Computed values

an isolated pair of neutral Mo and Ba atoms, lowest electronic state found, spin-unrestricted
functional: scalar-relativistic MP2
remark: unlike r2SCAN's
net number of unpaired spins at a separation of 1.5 Å: 2
net number of unpaired spins at a separation of 1.6 Å: 2
net number of unpaired spins at a separation of 1.8 Å: 2

gaseous GaH2(NiPr2), name: (diisopropylamido)dihydridogallium
functional: PBE0-D3(BJ)//ωB97X-D3(BJ)
IE_v: 7.77 eV

Al in Fm-3m, free-standing 1.83 nm thick (110) film, 13 atomic layers, 300 K, current along [001]
functional: RPBE on rescaled r2SCAN geometries
remark: not checked against measurements
ballistic conductance per unit width at E − EF = -0.2 eV: 27.9 G₀/nm
ballistic conductance per unit width at E − EF = -0.1 eV: 28.5 G₀/nm
ballistic conductance per unit width at E − EF = +0.1 eV: 31.2 G₀/nm
ballistic conductance per unit width at E − EF = +0.2 eV: 30.7 G₀/nm

amorphous multicomponent oxide with In, Ga and Zn cations in a mole ratio of 2:3:1, O atom (bonded to 2 Ga and 1 Zn; 3.09 Å from the defect) at an O vacancy (charge 0; the missing O was bonded to 1 In and 2 Ga; nearest metals Ga at 1.4 Å, Ga at 1.7 Å, In at 2.3 Å, Ga at 3.5 Å and Zn at 3.6 Å)
functional: DFT-r2SCAN
remark: such values missed their lab check; a learned potential made the glass
¹⁷O C_Q: 6.46 MHz
quadrupolar asymmetry: 0.24

zinc-blende SiGe in F-43m, interstitial Br, an ordered alloy, in the lowest form on its migration path
functional: DFT-HSE06
remark: a rival form or path lies close; not checked against measurements
Ω_rel for q = +1 with EF at the valence-band maximum: 27.6 Å³
Ω_rel for q = +1 with EF at the conduction-band minimum: 24.8 Å³

CH3NCH adsorbed on Si-terminated NbSi2(10-12)
functional: r2SCAN+rVV10//rev-vdW-DF2
remark: the same calculation in rev-vdW-DF2 missed its lab check
E_f [CH4(g)/NH3(g)/H2(g) reference]: 1.93 eV

amorphous HfO2 surface with an OH density of 6.7 nm⁻², reaction [C5H7O2]* + HfCp2Me2 → Me* + [C5H7O2]Hf(C5H5)2Me* (HfCp2Me2 = bis(cyclopentadienyl)dimethylhafnium) at a full inhibitor layer of acetylacetone (enol) (bound by Hacac + OH* → C5H7O2* + H2O; 3.3 per nm²), A = 1.19 nm², P = 10 Pa
functional: transition-state theory on HSE06-D3(BJ)//r2SCAN+rVV10
remark: not checked against measurements; a higher saddle may lie on the way; an unconfirmed saddle; one patch of a glass that a learned potential made; with estimated vibrations
Arrhenius activation energy for reaction from the adsorbed state (250 °C): 1.83 eV
log10 of the first-order rate constant for reaction of the adsorbed species, in s⁻¹, at 250 °C: -6.3
log10 of the one-way (forward) rate per site in s⁻¹ at 250 °C, with no reverse reaction: -14.4

an isolated pair of neutral P and Tl atoms, lowest electronic state found, relative to the separate atoms
functional: scalar-relativistic MP2
remark: not checked against measurements; lacks spin-orbit coupling, which matters here
interaction energy at a separation of 1.6 Å: 9.149 eV
interaction energy at a separation of 1.8 Å: 2.693 eV
interaction energy at a separation of 2 Å: 0.168 eV
interaction energy at a separation of 2.2 Å: -0.819 eV
interaction energy at a separation of 2.4 Å: -1.242 eV

the reaction HCOOH* → CHOH* + O* on Mo(110) precovered with 1.7 PhEt per nm², 1.75 nm² cell, PhEt: ethylbenzene
functional: harmonic transition-state theory on RPBE//rev-vdW-DF2
remark: the search may have missed a lower arrangement of the layer; any barrier to entering the layer is left out
log₁₀ of the reaction probability per gas-surface collision at 300 °C, without blocking by the layer: -4.8

gas-phase dissociation TaF4(OtBu)⁺ (rearranged) → TaF3(OtBu)⁺ + F
functional: ωB97M-V//ωB97X-D3(BJ)
remark: not checked against measurements
ΔE_diss(0 K): 2.83 eV

adsorbate-free α-Al2O3(0001), etch step CCl4(g) → CCl3 (near the surface, with no covalent bond to it) + Cl (on 1 Al), where the CCl3 is held as a cation (CCl4 breaking its C-Cl bond), 1.37 nm^2 surface supercell
functional: RPBE//r2SCAN+rVV10
remark: not checked against measurements; the product is barely a minimum
energy of reaction, separated reactants to product: 0.53 eV

the gas-phase dissociative ionization e⁻ + GaMe2(CF3) → GaMe(CF3) + CH3⁺ + 2 e⁻
functional: r2SCAN-D4//ωB97X-D3(BJ)
remark: not checked against measurements
reaction threshold energy from thermochemistry at 0 K: 13.17 eV

CoSi2 in Fm-3m, free-standing 1.23 nm thick (111) film, 12 atomic layers, both faces Si-terminated and cut 0.77 Å above the next Co layer, with 8.2 F atoms/nm² adsorbed in an ordered layer on the top face, 300 K, current along [1-21]
functional: PBEsol on rescaled r2SCAN geometries
remark: not checked against measurements
ballistic conductance per unit width at E − EF = -0.2 eV: 12.1 G₀/nm
ballistic conductance per unit width at E − EF = -0.1 eV: 12.2 G₀/nm
ballistic conductance per unit width at E − EF = +0.1 eV: 9.99 G₀/nm
ballistic conductance per unit width at E − EF = +0.2 eV: 8.59 G₀/nm

O⁺ fragment ion production via e⁻ + ScOCl → ScCl + O⁺ + 2e⁻ in the gas phase
functional: r2SCAN-D4//ωB97X-D3(BJ)
remark: not checked against measurements; a ground state's spin is unsure
reaction threshold energy from thermochemistry at 0 K: 20.93 eV

NH3 adsorbed on a free monolayer of MoSe2, coverage 0.66 per nm², intact
functional: ωB97M-V//r2SCAN+rVV10
remark: not checked against measurements
adsorption energy (negative if bound): -0.19 eV

reaction Ru(EtCp)(dmpd)* + H* → Ru(dmpd)* + EtCpH* on Ru(0001), EtCpH: 1-ethylcyclopentadiene, dmpd: 2,4-dimethylpentadienyl
functional: harmonic transition-state theory on rev-vdW-DF2
remark: this method missed its lab check on barriers; an adsorbed state has a lower form, perhaps behind a barrier; the path may rise further; only an estimate, as no saddle converged
200 °C forward rate constant per site at unit coverages, log10(k/s⁻¹): 3.7
300 °C forward rate constant per site at unit coverages, log10(k/s⁻¹): 4.9
400 °C forward rate constant per site at unit coverages, log10(k/s⁻¹): 5.8

wurtzite-type Al0.67Sc0.33N with calcium substituted on 8.33% and hafnium on 8.33% of the cation sites, fully relaxed, single Al24Sc16Hf4Ca4N48 SQS
functional: r2SCAN+rVV10
cell volume divided by the number of cation sites: 24.64 Å³
lattice parameter ratio c/a: 1.465
ū (cell-averaged internal parameter): 0.4095

H-covered, 2×2-reconstructed In0.5Ga0.5P(001) surface, reaction GaCH3(g) + H* → GaH(CH3)* (insertion in a surface bond) at a surface P atom, one H atom per surface dimer, 1.28 nm² supercell
functional: r2SCAN+rVV10
remark: not checked against measurements; one random arrangement of the alloy
E_ads of the unreacted molecule (negative = bound): -0.89 eV
product energy referenced to the separated reactants: -1.67 eV

SnSe2/SnSe2 bilayer in AbC CbA registry with the top layer rotated in plane by 180°, stacking listed bottom to top, anions in uppercase
functional: rev-vdW-DF2
remark: not checked against measurements; sensitive to the choice of valence shells
total energy relative to the AbC AcB stacking: 107.55 meV per unit cell
distance from the top atomic plane of the lower layer to the bottom atomic plane of the upper layer: 3.804 Å

Mo(NH2)Cl* → Mo(HCl)(NH)* on the Mo/N-terminated β-Mo2N(001) surface
functional: rev-vdW-DF2
length of the breaking N-H bond in the transition state: 2.18 Å
TS Cl···H distance (bond formation): 1.33 Å
transition-state imaginary-mode wavenumber with immobile slab atoms, sign dropped: 377 cm^-1
q_Bader(ads) at the TS: -0.27 e
ZPE correction to the forward barrier: -0.18 eV

gas-phase ligand exchange Al(CH3CH(CH3)O)(CH3)2 + SiH2Cl2 → Al(CH3)2Cl + SiH2ClOCH(CH3)2
functional: collision theory for hard spheres 5 Å across
remark: not checked against measurements; no saddle was found, and the real rate may be far lower; a second search found a slower path, over a saddle
upper bound on log10(k∞/cm³ molecule⁻¹ s⁻¹) at 100 °C: -9.5
upper bound on log10(k∞/cm³ molecule⁻¹ s⁻¹) at 200 °C: -9.5
upper bound on log10(k∞/cm³ molecule⁻¹ s⁻¹) at 300 °C: -9.4
upper bound on log10(k∞/cm³ molecule⁻¹ s⁻¹) at 400 °C: -9.4

cluster of 4 W atoms on the bare TiN(100) surface, before reaction with the surface
functional: DFT-PBEsol
remark: the same calculation in r2SCAN+rVV10 missed its lab check
energy of the heaped or upright form less the flat-lying form: 2.36 eV

diamond cubic Si in Fd-3m, Pd on Si's site next to interstitial H, charge 0, spin 1/2, about C1 symmetry, nucleus: Si with 4 Si at 2.35 to 2.36 Å, 3.83 Å from the atom with the most spin
functional: DD-PBE0 on HSE06 geometries
remark: the isotropic part lacks core polarization
isotropic hyperfine interaction with the ²⁹Si nucleus: -18.2 MHz
A_dip(²⁹Si) (A∥ = A_iso + 2A_dip): -3.83 MHz

amorphous-phase GaF3, reaction Ga(hfac)* + F* + Hhfac(g) → Ga(hfac)2* + HF(g) at a top Ga atom (originally bonded to 5 F), 1.39 nm^2 surface supercell
functional: r2SCAN+rVV10
remark: not checked against measurements; crowded by its periodic images; one site of one small amorphous model
reaction energy of the ligand uptake step: -0.06 eV